1. As vacancy near the interface of Al2O3 on cation-terminated In0.5Ga0.5As(001), site bound to 2 Ga and 2 In in In0.5Ga0.5As, 7.9 Å from interface 2, where its lower cation-terminated (001) face meets Al2O3: HISS (remark: one site in one model; one charge is only metastable; the defect moves or rebonds away from this site; not converged with the cell's size; the same calculation in HSE06 missed its lab check) thermodynamic charge-state transition energy (-1/-3) from the valence band top of In0.5Ga0.5As 1.26 eV